gaseous COBr2, name: carbonyl bromide | ωB97X-D3(BJ) | vibrational zero-point energy 0.263 eV
gaseous SiMeI2⁻, singlet, anion of: diiodo(methyl)silicon | ωB97X-D3(BJ) | vibrational zero-point energy 1.045 eV | lowest harmonic wavenumber ν̃_min 68 1/cm | ω_max (harmonic) 3140 1/cm
gaseous SnH2(NMe3), name: dihydrido(trimethylamine)tin | ωB97X-D3(BJ) | vibrational zero-point energy 3.707 eV
gaseous HfMeF2, name: difluoro(methyl)hafnium | ωB97X-D3(BJ) | vibrational zero-point energy 1.017 eV | lowest harmonic wavenumber ν̃_min 51 1/cm | ω_max (harmonic) 3121 1/cm
gaseous LaCl3(SMe2)⁺, doublet, cation of: trichloro(dimethyl sulfide)lanthanum | ωB97X-D3(BJ) | vibrational zero-point energy 2.191 eV
gaseous TaCl⁻, quartet, anion of: tantalum monochloride | ωB97X-D3(BJ) | vibrational zero-point energy 0.017 eV | vibrational wavenumber in the harmonic approximation 273 1/cm
gaseous CuCl(py)⁻, doublet, anion of: chloro(pyridine)copper | ωB97X-D3(BJ) | vibrational zero-point energy 2.400 eV
gaseous TiH(NHMe)3⁺, doublet, rearranged, cation of: hydridotris(methylamido)titanium | ωB97X-D3(BJ) | vibrational zero-point energy 4.775 eV
gaseous SBr⁻, singlet, anion of: sulfur monobromide | ωB97X-D3(BJ) | vibrational zero-point energy 0.025 eV | vibrational wavenumber in the harmonic approximation 396 1/cm
gaseous TiHCl2⁻, triplet, anion of: dichlorohydridotitanium | ωB97X-D3(BJ) | vibrational zero-point energy 0.183 eV
gaseous SiH2F2⁻, doublet, anion of: difluorosilane | ωB97X-D3(BJ) (remark: the ion is at best metastable) | vibrational zero-point energy 0.538 eV | lowest harmonic wavenumber ν̃_min 244 1/cm | ω_max (harmonic) 2072 1/cm
gaseous Ir(acac)(cod)⁻, doublet, anion of: (acetylacetonato)(1,5-cyclooctadiene)iridium | ωB97X-D3(BJ) | vibrational zero-point energy 8.026 eV